formula & symmetry & method & E$_f$ [eV per atom] \\
\hline
orthorhombic MgZn$_4$O$_5$ (magnesium zinc oxide) & Immm & GGA-PBEsol & -1.67 \\
cubic Tl$_2$SnCl$_6$ (thallium hexachlorostannate) & Fm-3m & r2SCAN meta-GGA & -1.23 \\